DFT results

## gas-phase conversion of IrCl3 to Ir(SiHCl2)Cl2 via silylation by SiH2Cl2 with release of HCl
transition-state theory with Eckart tunneling on PBE0-D3(BJ)//ωB97X-D3(BJ) results
remark: not checked against measurements; overstated, as the saddle lies below the reactants; strong spin-orbit coupling is left out
log10 k at 100 °C (high-pressure limit, k in cm³ molecule⁻¹ s⁻¹): -9.6
log10 k at 200 °C (high-pressure limit, k in cm³ molecule⁻¹ s⁻¹): -9.5
log10 k at 300 °C (high-pressure limit, k in cm³ molecule⁻¹ s⁻¹): -9.6
log10 k at 400 °C (high-pressure limit, k in cm³ molecule⁻¹ s⁻¹): -9.8

## monoclinic HfO2, Cu-Al pair (Cu_i–Al_Hf), charge +1, spin 1/2, about C1 symmetry, nucleus: O with 1 Cu at 1.90 Å, 1 Al at 2.13 Å and 2 Hf at 2.18 to 2.25 Å, 1.9 Å from the atom with the most spin
DD-PBE0 on HSE06 geometries results
¹⁷O hyperfine coupling (Axx + Ayy + Azz)/3: -31.3 MHz
¹⁷O dipolar hyperfine coupling T (A∥ = a_iso + 2T): -17.7 MHz
CQ(¹⁷O): -3.24 MHz
spin density integrated over the atom's Voronoi cell: 0.098 electrons

## hydroxylated (101) face of α-cristobalite SiO2 with 4.9 OH nm⁻² present as single silanols, band of the antisymmetric C-H stretch of CH2 bonded to C and N (2 modes per cell) at the reacting site after the step O-SiMe3* + SiH2(NEt2)2 → O-SiH2(NEt2)* + SiMe3(NEt2) (earlier: SiMe3(NMe2) binds at O-H and loses NMe2 as HNMe2), 1.6 nm² cell
rev-vdW-DF2 results
remark: not checked against measurements; the product may have lower forms
per-cell infrared absorption intensity for light polarized normal to the surface: 1.8 km/mol

## reaction SiH3N(CH3)2* → SiH2N(CH3)2* + H* on Si-terminated IrSi(011) (axes b < a < c) precovered with 2.5 CH2CHCH2 per nm², 1.57 nm² cell
rev-vdW-DF2 results
remark: the layer rearranges into a higher form than its reference, and a lower one may exist
Si–H distance in the transition state, breaking bond: 1.57 Å
magnitude of the imaginary frequency at the transition state in the rigid-slab approximation: 44 cm^-1
net QTAIM charge on the adsorbate in the transition state: -0.04 e
zero-point energy contribution to the forward activation barrier: -0.04 eV